Computed values

Compound; Space group; System; Theory; Remark; Result
a-In2O3 with interstitial H; -; 180-atom sample no. 2, Fermi level at the conduction band minimum, against ½H2; r²SCAN; "a learned potential made the glass; the activation energy is too high, to judge by measurements"; lowest formation energy plus long-range migration barrier (charge +1) -0.62 eV
a 4-layer stack of InSe in AbbA CaaC BccB CbbC stacking; -; sites lettered from the bottom, anions in capitals; optB86b-vdW; not checked against measurements; "valence band maximum relative to the vacuum above -5.607 eV; conduction band minimum relative to the vacuum above -4.924 eV"
a-HfO2 with a surface OH coverage of 6.7 per nm²; -; "reaction SiMe3(NMe2) → SiMe3* + NMe2* (with further changes of bonds; SiMe3(NMe2) = (dimethylamino)trimethylsilane), 1.19 nm² cell, gas at 10 Pa"; transition-state theory on rev-vdW-DF2//r2SCAN+rVV10; "this method missed its lab check on sticking probabilities; one patch of a glass that a learned potential made; other bonds change too; the product can fall back, so it assumes a further step that takes 1 s; with estimated vibrations"; "log10 of the net rate per site in s⁻¹, ignoring competing reactions (150 °C) -11.7; log10 of the net rate per site in s⁻¹, ignoring competing reactions (250 °C) -10.1; log10 of the net rate per site in s⁻¹, ignoring competing reactions (350 °C) -9.1; log10 of the net rate per site in s⁻¹, ignoring competing reactions (450 °C) -9.3"
pseudomorphic Al0.25Ga0.75N on GaN(0001); -; "N atom (bonded to 1 Al at 1.91 Å and 3 Ga at 1.95 Å; 5.1 Å from the defect's centre; 4.2 Å into the Al0.25Ga0.75N from the interface at the N face (000-1) of GaN) at an N vacancy (charge +1; 0.9 Å into the GaN from the interface at the N face (000-1) of GaN) in a stack"; r2SCAN ΔSCF on HSE06 geometries; "atoms' shifts narrowly missed their lab check; one small model of the interface; the alloy is an ordered stand-in; includes this model's interface dipole"; core-level N 1s binding-energy shift (relative to the mean line inside the GaN without the defect) 0.24 eV
silicon dangling bond with three silicon back bonds near the interface of HfO2 on SiO2/Si(001); -; 0.6 Å into the Si from interface 4, the lower (001) face of Si against SiO2, total charge 0, reaction: Si-H + H2O → Si-OH + H2; HISS; "one path at one site in one model; an end point may not be fully relaxed; more than one step, with one saddle converged; the path dips below its start; not checked against measurements"; forward barrier 1.82 eV
amorphous indium-gallium oxide (1:2 In:Ga); -; "In atom (neighbours O at 2.06, 2.07, 2.09, 2.33 and 2.40 Å; nearest metal Ga at 3.06 Å; 2.02 Å from the defect) at an O vacancy (charge +1; the missing O was bonded to 1 In and 2 Ga; nearest metals Ga at 1.8 Å, Ga at 1.9 Å, In at 2.0 Å, Ga at 3.0 Å and Ga at 3.3 Å)"; r²SCAN; "not checked against measurements; a learned potential made the glass; this method's Ga and In couplings were 30 to 70% too small in two measured radicals; the isotropic part lacks core polarization; this form is never the stable one in HSE06"; "isotropic ¹¹⁵In hyperfine coupling 834 MHz; principal ¹¹⁵In hyperfine value (smallest in size) 811 MHz; principal ¹¹⁵In hyperfine value (middle in size) 814 MHz; principal ¹¹⁵In hyperfine value (largest in size) 879 MHz"
amorphous WO3 with 4.1 OH per nm² (a model of tungsten's native oxide); -; acetic acid adsorbed, 1.46 nm² cell; ωB97M-V//r2SCAN+rVV10; "not checked against measurements; one patch of a glass that a learned potential made"; molecular adsorption energy (negative if bound) -1.08 eV
gas-phase dissociative ionization e⁻ + HfMeCl3 → HfMeCl2⁺ + Cl + 2 e⁻; -; -; r2SCAN-D4//ωB97X-D3(BJ); not checked against measurements; thermochemical threshold energy at 0 K 12.67 eV
CH2OH adsorbed on Mo(110) precovered with 2.7 CH2CHCH2 per nm²; -; 1.12 nm² cell; rev-vdW-DF2; -; "net Bader charge on the adsorbate -0.55 e; work function change on adsorption -0.18 eV; highest harmonic wavenumber of the adsorbate 3527 cm-1"
gas-phase reaction Ru(EtCp)(dmpd) + Si(OH)(NH2)3 → Ru(OSi(NH2)3)(dmpd) + EtCpH; -; "second reactant: a molecular model of a silanol on nitride; surface modeled: silicon nitride; EtCpH: 1-ethylcyclopentadiene, dmpd: 2,4-dimethylpentadienyl"; ωB97M-V//ωB97X-D3(BJ); "not checked against measurements; the saddle lies below the separated products; another of the model's groups binds in the highest saddle, which may lie too low; part of the path wasn't followed, so the barrier may be higher"; activation enthalpy at 298 K (from separated reactants, singlet path) 126.6 kJ/mol
silicon (001) (clean, 2x1 reconstruction); -; band of the scissor of SiH2 bonded to C and Ge (one mode per cell) at the reacting site after the step SiH3CH3(g) → SiH2CH3* + H* (at neighbouring atoms of two dimers in one row (bare Ge and bare Ge)), 2.4 nm² cell; PBEsol; "not checked against measurements; the product may have lower forms"; infrared intensity (per cell, field normal to the surface) 12 km/mol
first transition state in the aqueous oxidation of the Si-Ge bond of SiH2(OH)-GeH3 (a cluster model of SiGe) by H2O2; -; "3 further explicit waters, etchant at 1 mol/L, multistep oxidation; at this point: Si-O forms and 2 H transfers"; ωB97M-V/SMD//B3LYP-D4; -; "Si-Ge Wiberg bond order (bond to the leaving group) 0.91; intrinsic atomic orbital charge on the central Si 0.92 e; intrinsic atomic orbital charge on the leaving Ge 0.10 e; Si-O Wiberg bond order (forming bond) 0.42"
the 180° domain wall on (010) in polar orthorhombic (Pca21) ZrO2; -; with the tetragonal pattern reversed and the polar layers in register, which is locally Pbca, strained across the polar axis by 0% along a and +3% along b; PBEsol; not checked against measurements; "wall energy 8.3 mJ/m²; barrier for the whole wall to move one step (with oxygen crossing the cation plane) 209.8 mJ/m²; change in polarization across the wall (with oxygen crossing the cation plane) 135.2 μC/cm²"
model SiOCH: methylated a-SiO2, 2.8 Si-CH3 nm⁻², 1.4 OH nm⁻²; -; reaction O-H* + GeH4 → O-GeH3* + H2, 1.45 nm² cell, gas at 10 Pa; transition-state theory on rev-vdW-DF2//r2SCAN+rVV10; "this method missed its lab check on sticking probabilities; one patch of a glass that a learned potential made; the slab may have a lower form"; "Arrhenius activation energy of the reaction from the adsorbed state (250 °C) 1.83 eV; log10 of the rate constant of the reaction from the adsorbed state in s⁻¹ (250 °C) -6.2; log10 of the reverse rate constant in s⁻¹ (250 °C) -8.7; log10 of the reaction probability per collision (250 °C) -18.4"
6-atom tantalum cluster on the (100) surface of copper; -; lowest flat-lying form; r2SCAN+rVV10; -; "shortest Ta-Ta distance within the cluster 2.46 Å; shortest distance to a surface Cu atom 2.51 Å; net Bader charge on the cluster 1.96 e; net Hirshfeld spin moment on the cluster 0.0 μB; adhesion energy against the free cluster frozen in this shape (positive if bound) 16.90 eV"
Zr adatom on the Al/Zr-terminated L1_2-Al3Zr(111) surface; -; ideal cut; PBEsol; "not checked against measurements; its lowest form is Zr on Al's site plus Al adatom; uses lower magnetic states in which it wasn't relaxed"; effective formation energy (against the bulk, stoichiometric crystal at 300 °C) 2.56 eV
4H-SiC; P63mc; Ti on Si's site next to a vacancy of C, on the hexagonal site of C and the quasi-cubic site of Si, net spin 0 μB at charge +2 and 1 μB at charge +1; DD-r2SCAN; such values missed their lab check; "relaxation energy (charge +2, from the geometry of charge +1) 0.45 eV; Huang Rhys factor (charge +2, from the geometry of charge +1) 9.6; effective phonon energy (charge +2, along the +2/+1 configuration coordinate) 41 meV; relaxation energy (charge +1, from the geometry of charge +2) 0.44 eV; Huang Rhys factor (charge +1, from the geometry of charge +2) 9.4; effective phonon energy (charge +1, along the +2/+1 configuration coordinate) 41 meV"
the aqueous cleavage of the Si-N bond of Si(NHSiH3)2(OH)-NHSiH3 (a cluster model of silicon nitride) by HF with acetic acid; -; 3 further explicit waters, etchant at 1 mol/L, its parts already together, associative path; PBE0-D3(BJ)/SMD//B3LYP-D4; this method missed its lab check; "Gibbs energy of the reactant complex relative to the separated reactants (25 °C) 16.9 kJ/mol; Gibbs energy of the first transition state relative to the separated reactants (Si-F forms, 25 °C) 42.1 kJ/mol; Gibbs energy of the intermediate relative to the separated reactants (adduct, 25 °C) -3.4 kJ/mol; Gibbs energy of the second transition state relative to the separated reactants (Si-N breaks, 25 °C) 0.6 kJ/mol; Gibbs energy of the product complex relative to the separated reactants (25 °C) -29.1 kJ/mol"
carbon-doped oxide (SiCOH) with one CH3 per Si (amorphous Si22C22O33H66 model); -; reaction Si-O + HCl → Si-Cl + H-O of one molecule with one Si-O bond, at one 1.63 Å bond picked as typical, with the attacked Si bonded to 3 O and 1 C, and the leaving O to 2 Si at an angle of 133° to the bond, with the molecule beside it, before it reacts; r2SCAN+rVV10; the glass is a bond-switching model; "Bader charge of the attacked Si 3.15 e; Bader charge of the leaving O -1.63 e; Bader charge of the molecule's Cl -0.38 e; Bader charge of the transferred H 0.36 e"
gas-phase reaction La(OiPr)3 → La(OH)(OiPr)2 + propene; -; -; PBE0-D3(BJ); not checked against measurements; "activation enthalpy at 298 K (one step) 268.4 kJ/mol; activation entropy at 298 K and 1 bar (one step) -3 J/(mol K)"
Cr on Mo's site beside a vacancy of S in free-standing monolayer 2H-MoS2; -; -; rev-vdW-DF2; "its spin or shape changed in this method; such values missed their lab check"; "transition level above valence band (+1/0) -0.29 eV; transition level below conduction band (+1/0) 2.02 eV; transition level relative to the vacuum level (+1/0) -6.45 eV; transition level above valence band (0/-1) 1.16 eV; transition level below conduction band (0/-1) 0.57 eV; transition level relative to the vacuum level (0/-1) -5.00 eV"
reaction 3 Mo(C6H6)2(g) + 1/2 Si2H6(g) → Mo3Si(s) + 6 C6H6(g) + 3/2 H2(g); -; -; r2SCAN+rVV10//rev-vdW-DF2; this method missed its lab check, putting depositions too far uphill; "electronic reaction energy -6.05 eV; reaction free energy with each gas at 1 bar (200 °C) -8.85 eV; reaction free energy with each gas at 1 bar (300 °C) -9.42 eV; reaction free energy with each gas at 1 bar (400 °C) -9.99 eV"
aqueous conversion of [Ti(OH)4(H2O)2] and C3H7NO2 into [Ti(C3H6NO2)(OH)3(H2O)] with elimination of 2 H2O; -; ligand, in any protonation state: L-alaninate; r2SCAN-D4/SMD//B3LYP-D4 with 12 explicit outer waters; not checked against measurements, and ωB97M-V/SMD's mean absolute error on binding constants is 1.8 log units; log10 of the equilibrium constant at 25 °C 4.4
surface reaction SiH4_ad → SiH3_ad + H_ad on Si-terminated MoSi2(112) (tetragonal phase) in the presence of 12.1 coadsorbed O per nm²; -; 1.24 nm² cell; r2SCAN+rVV10//rev-vdW-DF2; "the same calculation in rev-vdW-DF2 missed its lab check on clean surfaces' barriers; the layer has a lower arrangement that the search missed; the barrier may be too high, as the path starts above the reactants' lowest state; the surface itself rearranges; the layer rearranges into a higher form than its reference, and a lower one may exist; may include a further rebuilding of the surface; it binds differently on the clean surface"; energy of the transition state less that on the clean surface, both relative to the gas 0.29 eV